Computed values

tetragonal KLaZr₂O₆ [I4̄2m, tetragonal] by MACE-MPA-0 (machine-learned potential) -> volume per atom 14.3 A^3/atom
tetragonal AgBiO₂ [P4mm, tetragonal] by MACE-MPA-0 (machine-learned potential) (remark: doubtful: it relaxed to a cell whose proportions differ from the given one's by over 8%) -> formation energy from the elements -0.72 eV atom⁻¹
orthorhombic ordered Hf₀.₅Zr₀.₅N [Fdd2, orthorhombic] by GGA-PBEsol -> volume per atom 11.6 A^3/atom
InGa2AlS6 [R3] by HSE06@PBE -> calculated Eg^dir 1.822 eV